DFT results

According to r²SCAN, Sn on the Ga site (Sn(Ga)) in tetragonal LaRh₂GaGe (space group I4mm, No. 107) (1 of 5 replaced) has an energy of substitution of 0.49 eV. At the HISS+SOC level, the (11-20) surface plane of trigonal ordered In₀.₂₅Al₀.₇₅P₀.₅Sb₀.₅ (space group P3m1, No. 156) (8.3 Å thick layer) shows an electron affinity χ of 3.64 eV. At the GGA-PBEsol level, orthorhombic ordered Al₁.₅In₀.₅Cu (space group Fmm2, No. 42) shows a N(E) within ~0.4 eV of E_F of 0.346 states/eV per atom and a ΔE_mix vs. I4/mcm Al₂Cu and I4/mcm In₂Cu of 51.52 meV/atom. According to r²SCAN, Fe on the Cr site (Fe(Cr)) in tetragonal Ta₃Mo₄Cr (space group P4/mmm, No. 123) (1 of 4 replaced) has a N(E) within ~0.4 eV of E_F of 0.588 states/eV per atom, a spin polarisation of the electronic states near the Fermi level of 4.22 %, a total magnetic moment per cell of 1.917 μ_B and a maximum atom-resolved spin moment of 2.552 μ_B.